DFT results

When a neutral vacancy on the aluminum sublattice (site 2 of 3) in Al3B2N5 in R3m (40-atom cell, chemical potentials of the pure elements) is calculated with PET-OMat-S (machine-learned potential), the formation energy E_f is 8.01 eV. We ran PET-OMAD-S (machine-learned potential) on a neutral vacancy on the tungsten sublattice in WO3 in P-42_1m (tungsten-rich, 32 atoms/cell) and found that its formation energy E_f is 12.54 eV. We ran GGA-PBEsol on neutral germanium on the manganese site in wurtzstannite Cu2MnGeS4 (32-atom cell, chemical potentials of the pure elements) and found that its formation energy E_f is 1.25 eV. When a neutral vacancy on the cadmium sublattice (site 3 of 4) in ordered Cd0.875Zn0.125S in Imm2 (32-atom cell, chemical potentials of the pure elements) is calculated with HSE (remark: doubtful: it includes the strain energy of another functional's geometry), the formation energy E_f is 3.79 eV. We ran rMS-RPBEl on neutral tellurium on the selenium site (site 1 of 3) in CdZn6Se3Te4 in R3m (42-atom cell, chemical potentials of the pure elements) (remark: doubtful: it includes the strain energy of another functional's geometry) and found that its formation energy E_f is 0.28 eV. We ran OFR2 on a neutral copper interstitial in MoZnInF6 in P312 (27-atom cell, chemical potentials of the pure elements) (remark: doubtful: it includes the strain energy of another functional's geometry) and found that its formation energy E_f is 2.94 eV. When a neutral vacancy on the rubidium sublattice in RbKSe5 in Cm (28-atom cell, chemical potentials of the pure elements) is calculated with LDA (remark: doubtful: it includes the strain energy of another functional's geometry), the formation energy E_f is 3.49 eV. We ran GGA-PBEsol on a neutral Sc vacancy (7-fold site) in Sc4IrNi2 in R-3m (28-atom cell, from the pure elements) and found that its formation energy E_f is 3.09 eV. When a neutral vacancy on the zirconium sublattice in Sc3Zr in C2/m (scandium-rich, 32 atoms/cell) is calculated with OFR2 (remark: doubtful: it includes the strain energy of another functional's geometry), the formation energy E_f is 1.79 eV. We ran PET-OMat-S (machine-learned potential) on neutral selenium on the molybdenum site (site 1 of 3) in Mo3SnS6Se2 in P3m1 (36-atom cell, chemical potentials of the pure elements) (remark: doubtful: it includes the strain energy of another functional's geometry) and found that its formation energy E_f is 5.03 eV. We ran r²SCAN on a neutral vacancy on the oxygen sublattice (next to 1 In and 1 Ti) in Ba3Ti2InO9 in P-3m1 (30-atom cell, chemical potentials of the pure elements) and found that its formation energy E_f is 0.16 eV. When a neutral argon interstitial in ZnNbF6 in P312 (24-atom cell, chemical potentials of the pure elements) is calculated with BEEF-vdW (remark: doubtful: it includes the strain energy of another functional's geometry), the formation energy E_f is 3.48 eV.